DFT-r2SCAN gives an O atom (bonded to 3 Ga; 2.96 Å from the defect) at interstitial H (charge -1; as H on metal; nearest metals Ga at 1.6 Å, In at 2.3 Å, Ga at 3.0 Å, In at 3.1 Å and Ga at 3.2 Å) in amorphous In-Ga oxide (In:Ga = 1:5) (remark: such values missed their lab check; a learned potential made the glass; usually not the lowest form at this charge) a quadrupole coupling C_Q of ¹⁷O of 5.26 MHz and a field-gradient asymmetry η of 0.16.

DFT-HSE06 gives V_N near the Al<sub>2</sub>SiO<sub>5</sub>/GaN(0001) interface (0.8 Å into the GaN from interface 2, the N face, (000-1), of GaN against Al2SiO5, total charge +1, reaction: among the atoms of the N vacancy + H2, a step that breaks Ga-H and Si-H and forms Ga-H and Si-H) (remark: one path at one site in one model; a more direct path may be much lower; not checked against measurements) a forward barrier of 0.99 eV and a reverse barrier of 0.99 eV.

DFT-r2SCAN gives Sn-for-Ni substitution at the Σ9 (221)[1-10] STGB of CsCl-type NiAl (one impurity atom per 0.74 nm²) (remark: not checked against measurements; the cut leaves faces that lie above the crystal's plain ones) a Rice-Wang change in the work of separation per solute atom (negative if embrittling) (solute at its most stable site on either fracture surface) of -2.93 eV, a change in the work of separation per area (solute at its most stable site on either fracture surface) of -0.64 J/m² and a free-surface segregation energy from a substitutional site in bulk NiAl (negative if bound) (solute at its most stable site on either fracture surface) of -4.88 eV.

ωB97M-V/C-PCM//B3LYP-D4 gives the aqueous cleavage of the Si-C bond of SiF3-CH=CH2 (a cluster model of a low-k film, as made or after a plasma) by OH⁻ (3 further explicit waters, etchant at 1 mol/L, associative path) (remark: this method missed its lab check; no saddle was found, so a constrained structure stands in for it; in ωB97M-V/SMD it lies below a neighboring minimum, so is no barrier from that side) a Gibbs energy of the first transition state relative to the separated reactants (Si-O forms and H transfer, 25 °C) of 39.0 kJ/mol.